Calculated properties

TM predicts that the O<sub>N</sub> defect in Ti<sub>3</sub>VC<sub>3</sub>N (R3m, no. 160) (1 out of 4) has an electronic density of states near the Fermi level (within about 0.4 eV) of 0.365 states/eV per atom.
rVV10 predicts that a neutral Se vacancy (site 4 of 4) in W2MoVSe8 (Pmm2) (24-atom cell, from the pure elements) has an E<sub>form</sub> of 2.33 eV.
PET-OMAD-S (machine-learned potential) gives the neutral Pt<sub>La</sub> defect (next to 3 Pt) in La<sub>8</sub>IrPt<sub>5</sub> intermetallic (I-4, no. 82) (28 atoms per supercell, pure elements as reference) an E<sub>form</sub> of 0.61 eV.
PBEsol gives the neutral V<sub>F</sub> defect in a sheet of Sc<sub>2</sub>CF<sub>2</sub> (35-atom supercell) (remark: doubtful) a workfunction of 3.49 eV.
TM gives the (001) facet of YS<sub>2</sub> (yttrium sulfide) (P2<sub>1</sub>/c, no. 14) (15.4-Å-thick slab) a CBM depth below vacuum of 3.91 eV.
r²SCAN+D3(BJ) predicts that Bi substituting for Zr (next to 6 Te) in Zr3Se2Te4 (P-3m1) (1 in 12) has a lattice parameter a of 3.943 angstrom, a c-axis length of 19.76 angstrom, an average bond length at the dopant site (6 nearest neighbors) of 3.034 angstrom and a ΔV/V (per-atom volumes) of 1.992 %.
PBEsol gives the (11-20) facet of CoNi intermetallic (P-6m2, no. 187) (6.1-Å-thick slab) a mean NN distance of 2.369 angstrom, a slab thickness between the outermost nuclei of 4.744 angstrom and a shortest interatomic distance of 2.341 angstrom.
LDA gives AgSnSb (P3m1) a volume per atom of 24.0 A^3/atom.
PET-OMat-S (machine-learned potential) gives ZrTi<sub>2</sub>Fe<sub>2</sub>Cu intermetallic (I4mm, no. 107) a G<sub>Hill</sub> of 49.81 GPa, a polycrystalline Young's modulus (Hill) of 133.7 GPa, a max. Γ phonon freq. (computed cell) of 281.3 1/cm, a mixing enthalpy with respect to P4/mmm Zr<sub>3</sub>Fe<sub>2</sub>Cu and P4/mmm Ti<sub>3</sub>Fe<sub>2</sub>Cu of 30.83 meV atom⁻¹, a ν<sub>H</sub> of 0.343 and a longitudinal acoustic velocity (polycrystalline average) of 5.480 km/s.
HSE06 gives CaGa<sub>4</sub>O<sub>7</sub> (calcium gallium oxide) (C2/c, no. 15) (remark: doubtful: it includes the strain energy of another functional's geometry) an E<sub>f</sub> of -2.23 eV atom⁻¹.
LDA predicts that the (0001) surface of Ga3Bi (P63/mmc) (4.6 Å film) (remark: doubtful) has a workfunction of 4.56 eV.
BEEF-vdW predicts that Sr<sub>2</sub>AgGa<sub>3</sub>Ge<sub>4</sub> (strontium silver gallium germanide) (C222, no. 21) has an electronic density of states near the Fermi level (within about 0.4 eV) of 0.322 states/eV per atom.
MS-PBEl predicts that the (100) facet of Zr<sub>2</sub>TaGe<sub>2</sub> (zirconium tantalum germanide) (P4/mbm, no. 127) (3.5-Å-thick slab) has an electronic density of states near the Fermi level (within about 0.2 eV) of 1.407 states/eV per atom.
HSE06 predicts that the neutral V<sub>Te</sub> defect (site 6 of 6) in Hg<sub>5</sub>ZnTe<sub>6</sub> (mercury zinc telluride) (P3m1, no. 156) (48 atoms per supercell, pure elements as reference) (remark: doubtful: it includes the strain energy of another functional's geometry) has an E<sub>form</sub> of 1.58 eV.
vdW-DF-C09 gives the (110) surface of Fe2CoPd3 (P4/mmm) (7.5 Å film) an electronic density of states near the Fermi level (within about 0.2 eV) of 1.141 states/eV per atom, a spin polarization near E<sub>F</sub> of -79.10 % and a largest local magnetic moment (spin contribution) of 3.167 μ_B.
PBEsol predicts that Ca2HfZrSb4 (P2/m) has an electronic density of states near the Fermi level (within about 0.4 eV) of 0.275 states/eV per atom.